Crystal; Symmetry; Case; Theory; N↑ − N↓ in the atom's Voronoi cell [electrons]
4H-SiC; P63mc; As on Si's site next to Ti on Si's site, 4H polytype, charge 0, spin 1/2, on the hexagonal site of Si and the quasi-cubic site of Si, about Cs symmetry, nucleus: Si with 4 C at 1.83 to 1.90 Å, 3.11 Å from the atom with the most spin, mean of 2 alike; r2SCAN on HSE06 geometries; 0.008
wurtzite GaN; P63mc; Mg on Ga's site next to Zn on Ga's site, charge -1, spin 1/2, about C1 symmetry, nucleus: Ga with 4 N at 1.92 to 1.95 Å, 1.92 Å from the atom with the most spin, mean of 2 alike; DD-PBE0 on HSE06 geometries; -0.004